We ran GGA-PBEsol on Sr5CaZn4 [P4/mmm] and found that its density of states N(E) averaged over approximately EF ± 0.2 eV is 0.775 states/eV per atom.

We ran GGA-PBEsol on Ru substituting for Si in Mg2SiO4 [Cmc21] (1 in 6) and found that its substitution energy is 5.6 eV.

We ran r²SCANh+SOC on a neutral As antisite on the P site in ordered In0.75Ga0.25P0.5As0.5 [Fmm2] (supercell size: 32 atoms) and found that its calculated largest spacing between adjacent energy levels near the Fermi level is 1.052 eV and its calculated ε(lowest unoccupied) − ε(highest occupied) is 1.052 eV.

When the ordered LaIn0.5Ga0.5(110) surface [Fm-3m] (8.1 Å slab) is calculated with r²SCAN, the surface energy is 0.9 J m⁻².

When a neutral Na vacancy (site 3 of 4) in Na5InS4 [P21/m] (40-atom cell) is calculated with r²SCAN, the mean outward NN displacement Δr around the defect is 0.156 Å and the displacement d_max of the most displaced host atom is 0.486 Å.

We ran r²SCAN on the (100) surface of Ca2CuO2Cl2 [I4/mmm] (7.6 Å film) and found that its density of states N(E) averaged over approximately EF ± 0.2 eV is 0.258 states/eV per atom.

We ran HSE on IrLi2Na2O4 [C2/m] and found that its magnetic moment per atom is 0.1 μB/atom.

We ran GGA-PBEsol on S substituting for Te in AuCu2GeTe4 [I-42m] (1 in 16) and found that its density of states N(E) averaged over approximately EF ± 0.4 eV is 0.410 states/eV per atom.